Task: estimate the r²SCAN+rVV10 result for layered hexagonal (held flat) Al0.75Sc0.25N with Hf on 6.25% of the cation sites and compensating vacancies on 2.08% of the cation sites (clamped to the wurtzite phase's (0001) plane at -3% biaxial strain, one quasi-random Al32Sc12Hf3N48 cell).
Answer: effective coordination number of aluminum 3.2, d$_{mean}$(Al), bond length 1.795 Å, effective coordination number of scandium 4.0, d$_{mean}$(Sc), bond length 2.006 Å, effective coordination number of hafnium 4.3 and d$_{mean}$(Hf), bond length 2.005 Å

Task: estimate the r2SCAN meta-GGA result for an O atom (bonded to 1 In and 3 Zn; 3.06 Å from the defect) at interstitial H (charge -1; as H on metal; nearest metals Zn at 1.7 Å, In at 1.9 Å, In at 3.1 Å, Zn at 3.2 Å and In at 3.2 Å) in amorphous In-Ga-Zn oxide (In:Ga:Zn = 4:1:1) (remark: not checked against measurements; a learned potential made the glass; usually not the lowest form at this charge; without the cell's charged background, about 0.2 eV higher per unit of positive charge; with the core hole its sign may differ).
Answer: ΔE$_B$(O 1s, initial state) with respect to the pristine-film O average -0.11 eV and change in the atom's initial-state O 1s binding energy on introducing the defect -0.01 eV